The neutral N vacancy (VN) in cubic Zr3TaN4 (Pm-3m) (N-rich) was studied in DFT (r2SCAN), where its formation energy equals 2.69 eV.

Within DFT (r2SCAN), the (103) surface of CuInSnSe4 (I-4) (remark: may be polar) is found to have a surface energy of 0.48 J/m².

orthorhombic CuGePS (Pca2_1) was studied in DD-r2SCANH with spin-orbit coupling, where its computed band gap equals 1.09 eV.

Within hybrid DFT (HSE06), hexagonal CdSe (P6_3mc) is found to have a computed least direct gap of 1.54 eV. Experiment gives CdSe (hexagonal, P63mc) a band gap of 1.74 eV.

Within DFT (r2SCAN), monoclinic InNb3O9 (P2_1) is found to have a computed least direct gap of 2.96 eV.

orthorhombic SmCrO3 was studied in r2SCAN+U, where its shear modulus equals 102 GPa and its Young's modulus equals 261 GPa.

triclinic Ga15WSe40 (P1) was studied in r2SCAN+rVV10 (remark: the magnetic order is undecided), where its net magnetic moment equals 0.05 μB per atom.

Within DFT (r2SCAN), Ba3Sr2Ca4Mg3Si6O24 (P3) is found to have a net magnetic moment of 0.00 μB per atom.

Within DFT (r2SCAN), the neutral C vacancy (Vac_C) in monoclinic Ti2V3C4 (C2/m) is found to have a change of the net moment by a vacancy of 0.67 μB.

rhombohedral SrBi2Te4 (R-3m) was studied in r2SCAN+rVV10, where its density equals 6.74 g/cm³, its energy above competing phases equals 39 meV/atom and its cohesive energy equals 3.17 eV/atom.

triclinic ZrZn15Sn16Sb16P16 (P1) was studied in r2SCAN+rVV10 (remark: the magnetic order is undecided), where its net magnetic moment equals 0.00 μB per atom.

Ruddlesden-Popper Sr3Fe2O6 was studied in r2SCAN+U (on a learned potential's structures, which DFT didn't relax again where its forces were small, with any size correction from that potential's own relaxations), where its migration barrier for interstitial Cu along the easiest path equals 0.302 eV.

Within DFT (r2SCAN), the (001) orthorhombic NaGaCl4 surface (P2_12_12_1) is found to have an ionization potential of 8.06 eV.

orthorhombic Mg5Zn6 (Cmmm) was studied in DFT (r2SCAN), where its formation energy equals -0.10 eV per atom.

Zn2InPN4 (Pmn21) was studied in hybrid DFT (HSE06), where its computed band gap equals 2.81 eV.

Within DFT-PBEsol, rhombohedral Ta7V6 (R-3m) is found to have a formation energy of -0.04 eV per atom.

Within r2SCANh, BaFeTeO6 (C2) is found to have a volume of 14.7 Å³ per atom.

Within r2SCAN+rVV10, RuMo7Se16 (P1) (species: O2) is found to have an energy given off on taking up O2 of 4.21 eV per molecule and a mass that the first step takes up as O2 of 11.0 %.

Within r2SCAN+rVV10, the (0001) 1T-MoS2 surface (P-3m1) is found to have a work function of 5.32 eV. When MoS2 (phase not stated) is measured, the work function is 4.85 eV (effective work function of 2D material layer, surface not stated clean, KPFM).

the (210) alpha-MgH2 surface (P4_2/mnm) was studied in DFT (r2SCAN), where its surface energy equals 0.68 J/m².

Within r2SCAN+rVV10, the (010) surface of AsTeS2 (P1) is found to have a surface energy of 0.14 J/m².

tetragonal TiSn2O6 (P-42_1m) was studied in r2SCAN+rVV10, where its bulk modulus equals 220 GPa.

The (111) surface plane of hieratite (K2SiF6) was studied in band alignment in G0W0 (on r2SCAN's bands), where its ionisation energy by G0W0 equals 11.57 eV and its electron affinity by G0W0 at the most stable face equals -1.58 eV.

the (021) monoclinic BiTa3O9 surface (P2_1/m) (on: anion) was studied in DFT (r2SCAN), where its adsorption energy of H on an anion equals -0.78 eV.